Calculated properties

CoPd₂Ni₉ (I4/mmm, no. 139) (ordered I4/mmm structure with 67% unlike-atom pairs) was studied in EAM (force field), where its bulk modulus equals 169 GPa.
In₂CAt₂ (P-3m1, no. 164) was studied in rev-vdW-DF2, where its formation energy per atom equals 0.35 eV per atom.
Within HSE06, Pd2Cu3In3 (P-62m) is found to have a calculated band-gap energy of 0.00 eV.
Within HSE06, Pb5CdSn2S8 (Cm) is found to have a calculated Eg (direct) of 1.093 eV.
Within HSE06, Lu2Rh5B4 (Fmmm) is found to have a calculated band-gap energy of 0.00 eV.
InAl₅P₃Sb₃ (P3m1, no. 156) (biaxially strained by -0.8% in the (0001) plane) was studied in r2SCAN, where its V/N equals 25.3 Å³ per atom.
Within HSE06, Y₂GaInN₄ (Cmmm, no. 65) (fixed Y₂ScInN₄ cell) is found to have a calculated band-gap energy of 0.55 eV.
Mg₃La₂LuN₃O₃ (C2/m, no. 12) was studied in HSE06 (remark: doubtful), where its hole effective mass (harmonic mean over directions) equals 0.671 mₑ.
Within r2SCAN, Ni₂Ag₃Cu₂ (C2/m, no. 12) is found to have an electronic DOS in a window of about ±0.2 eV centered on the Fermi energy of 0.463 states/eV per atom.
Bi-IV (Cmce) (-3% uniaxial strain along [010]) was studied in HSE06, where its calculated band-gap energy equals 0.00 eV. Experiment gives Bi (phase not stated) a band gap of 0.8 eV (monolayer, planar honeycomb bonded to SiC(0001), topologically nontrivial gap).
Cu₂InBS₄ (I-4, no. 82) was studied in SevenNet-0 (machine-learned potential), where its V/N equals 17.6 Å³ per atom.
Within r²SCAN+rVV10, SnS2 (R-3m) is found to have a V/N of 25.7 Å³ per atom.